Simulation summary

Compound & Space group & System & Method & Conduction-band effective mass [m₀] \\
\hline
Sn$_5$ZnO$_6$ & Pm, No. 6 & two-dimensional (2D) nanosheet, 2-layer & DFT-LDA & 0.69 \\
SnHf$_2$GeO$_8$ & P2, No. 3 & - & GGA-PBEsol & 0.45 \\